First-principles data

Task: estimate the vdW-DF-C09 result for rhombohedral NiFe (space group R-3m).
Answer: electronic density of states near the Fermi level (within about 0.2 eV) 0.913 states/eV per atom, ⟨v_F⟩ 3.410 10⁵ m/s, spin polarization around the Fermi energy -59.92 % and largest local spin magnetic moment μ_spin 2.515 Bohr magnetons
Experiment gives Fe0.5Ni0.5 (alloy, Fm-3m) an ordered moment of 2.54 μB (single crystal, for Fe, 300 K, disordered, neutron scattering).

Task: estimate the PBE result for Au5Ag (space group P2/m).
Answer: unit-cell parameter a 5.063 Å, cell parameter along the b axis 2.959 Å, c-axis lattice parameter 7.172 Å, density 16.89 g/cm3, average nearest-neighbor distance 2.912 Å and lattice parameter β (conventional cell) 90.18 °

Q: What does LDA give for orthorhombic ordered Mo0.75W0.25S2 (space group Imm2)?
A: The lowest ω_opt(Γ) (< 0 if imaginary) is 36.24 cm⁻¹.

Task: estimate the LDA result for monoclinic Co4NiRuCu2 (space group P2/m).
Answer: heat of formation 0.20 eV/atom